H_i near a-SiO<sub>2</sub> on β-Ga<sub>2</sub>O<sub>3</sub>(-201), within amorphous SiO<sub>2</sub>, 1.6 Å off interface 2, attached to 1 O in charge state q = +1, to 1 Ga in charge state q = -1
functional: hybrid DFT (HSE06)
remark: one site in one model; the H stays a proton, with its electrons on the stack's own atoms
integrated spin density in charge state 0: 1 μB
d<sub>min</sub> of the H atom (bond to O, q = 0): 1.038 Å
intrinsic atomic orbital (IAO) partial charge of H in charge state 0: 0.33 e
largest local magnetic moment by Hirshfeld analysis, on Ga, charge state 0: 0.42 μB

amorphous phase of In-Ga-Zn-O with 1:4:1 cation stoichiometry, O atom (neighbours Ga at 1.84 Å (which has 4 O), Zn at 1.88 Å (4 O), Ga at 1.93 Å (5 O)), defect-free, melt-quenched sample 4
functional: r²SCAN ΔSCF
remark: not checked against measurements; a learned potential made the glass
ΔE<sub>B</sub>(O 1s) with respect to the pristine-film O average: -0.16 eV

α-Al<sub>2</sub>O<sub>3</sub> (No. 167), Cu on the Al site (CuAl), q = -2, with off-site relaxation of the copper atom
functional: HSE06 (partly with r²SCAN force constants) + T-matrix
remark: not checked against measurements; the defect's scattering is probably a little low; a charged defect's resonance can depend on the cell's size
f<sub>res</sub>,min from the phonon scattering phase shifts, sharp or broad resonance: 2.7 THz

the aqueous cleavage of the Si-O bond of Si(CH3)(OH)2-OSiH3 (a cluster model of a low-k organosilicate) by acid hydrolysis with H3O⁺, 2 further explicit waters, etchant at 1 mol/L, associative path
functional: ωB97M-V/SMD//B3LYP-D4
remark: this method missed its lab check; probably too high, as the hydronium must stay beside the bond
activation free energy at 25 °C (largest rise from the reactants or any earlier minimum): 86.8 kJ/mol
log10(k<sub>Eyring</sub>/s⁻¹) per bond at 25 °C with 1 mol/L etchant: -2.4
per-bond log_10(k<sub>TST</sub>/L mol⁻¹ s⁻¹) at 25 °C in the dilute limit: -2.4

gas-phase ligand-exchange reaction ZrF<sub>4</sub> + BCl<sub>3</sub> → ZrClF<sub>3</sub> + BCl<sub>2</sub>F
functional: PW6B95-D3(BJ)//ωB97X-D3(BJ)
remark: not checked against measurements
298 K enthalpy of the transition structure for elementary step 1 of 2 on the singlet PES relative to infinitely separated reactants: -7.5 kJ/mol

InGaZnO4 (P2/m), Ga on Zn's site next to Zn on Ga's site, with its cations ordered, net spin 1 μB at charge +1 and 0 μB at charge 0, in a metastable form at charge +1
functional: DD-r²SCAN
remark: such barriers missed their lab check, and real ones can be far lower
classical e⁻ capture barrier (CCD curve crossing, q<sub>initial</sub> = +1): 0.75 eV

α-cristobalite SiO2(101) with 4.9 single silanols per nm², reaction Mg-O-H* + Ti(OMe)4 → Mg-O-Ti(OMe)3* + MeOH (next cycle's ligand exchange; following O-H* + MgCp2 → O-Mg(C5H5)* + CpH and then O-Mg(C5H5)* + H2O → O-Mg(OH)* + CpH; the grafted Mg is bonded to two O and one OH of the surface), 1.63 nm² cell
functional: r²SCAN+rVV10
remark: the starting surface has a lower form
highest occupied level of the slab relative to the vacuum level after the reaction and removal of any gaseous product: -6.61 eV
slab ε<sub>LUMO</sub> referenced to the vacuum level (after the step, any evolved gas removed): -2.09 eV
change in outward dipole moment per cell from the pre-reaction to the post-reaction surface (any gaseous product removed): 0.75 e Å

Sn on Ta's site in amorphous Ta40W35Si25, mean over sites
functional: PBEsol on r²SCAN geometries
remark: not checked against measurements; a learned potential made the glass; only 2 sites gave a value
formation energy of the substitutional atom, bulk Sn and Ta references: 1.80 eV

the aqueous conversion of [Ru(HO2)2(H2O)4]²⁺ (octahedral, triplet, ligand bound by 2 O, protonated at O ×2) to [Ru(HO2)2(H2O)4]²⁺ (octahedral, singlet, ligand bound by 2 O, protonated at O ×2), ligand, in any protonation state: peroxide
functional: ωB97M-V/SMD//B3LYP-D4 with 12 explicit outer waters and a learned potential's vibrations
remark: not checked against measurements; unsure by about 10 kJ/mol; a ligand is largely a radical, so the oxidation state is only formal
standard free energy change ΔG° at 25 °C: 7.0 kJ/mol

antipolar orthorhombic (Pbca) ZrO2 with Se on 1.56% of the anion sites, stress-free, Zr32O63Se cell
functional: r²SCAN+rVV10
remark: not checked against measurements
total energy relative to the ferroelectric orthorhombic phase (Pca21): -15.8 meV per formula unit

fully passivated Ge(100)-2×1 with one SH on each dimer atom along one side of the row and one H on each along the other, band of the S-H stretch of SH bonded to Ge (one mode per cell) at the reacting site before the step S-H* + SiMe3(NMe2) → S-SiMe3* + HNMe2, A<sub>cell</sub> = 1.3 nm²
functional: r²SCAN+rVV10
avg. bond length (stretching bonds): 1.344 Å
Cartesian interatomic force constant along the bond: 25.1 eV/Å²

2H-MoSe2 (P63/mmc) with Zr on 4.17% of the Mo sites (6.7×10²⁰ cm⁻³), bulk layered crystal, periodic array of neutral dopants, at the undoped r2SCAN+rVV10 lattice, no spin-orbit coupling
functional: LAK on r²SCAN+rVV10 geometries
remark: not checked against measurements
ΔE on doping of the lowest split VBM level: -0.530 eV
spectral weight carried by the lowest component of the split valence band maximum: 12 %
valence band edge shift due to doping (second split component from the bottom): 0.121 eV
weight of the second-lowest split VBM level in the spectral function: 86 %

Sn in place of one Ru atom 0.3 Å below the Ru(10-11) surface
functional: RPBE on rescaled rev-vdW-DF2 geometries
remark: the same calculation in rev-vdW-DF2 missed its lab check on pure metals
ΔE<sub>sub</sub> for host + α-Sn(s) → Sn-substituted host + Ru(s): -1.32 eV
energy of segregation from the corresponding site 4.4 Å deep to this site (negative if favorable): -2.12 eV

zircon-type HfO<sub>4</sub>Si, Gd on the Si site (GdSi)
functional: DFT (r2SCAN)
N<sub>unpaired</sub> (excluding 4f, q = +3): 0.0
N<sub>unpaired</sub> (excluding 4f, q = +2): 1
N<sub>unpaired</sub> (excluding 4f, q = +1): 0.0
N<sub>unpaired</sub> (excluding 4f, q = 0): 1
N<sub>unpaired</sub> (excluding 4f, q = -1): 0.0

NTa (No. 189), Y on the Ta site (YTa), lowest of the nonequivalent sites, elemental-reference or zero-vacancy-energy bounds for the rich limits, equilibrium with other compounds disregarded
functional: PBEsol on r²SCAN geometries
remark: not checked against measurements; may not be converged with the cell's size
dissolution energy of Y from bulk Y (Ta-rich): -0.49 eV
dissolution energy of Y from bulk Y (N-rich): -3.18 eV

wurtzite AlN (No. 186), Hf-Ca pair (HfAl–CaAl), charge +1, spin 1/2, about C1 symmetry, nucleus: Hf with 4 N at 1.98 to 2.05 Å, part of the defect, 4.74 Å from the atom with the most spin
functional: DD-PBE0 on HSE06 geometries
remark: the isotropic part lacks core polarization
isotropic hyperfine coupling constant of ¹⁷⁷Hf: -0.07 MHz
dipolar ¹⁷⁷Hf hyperfine coupling constant T (A∥ = a<sub>iso</sub> + 2T): 0.03 MHz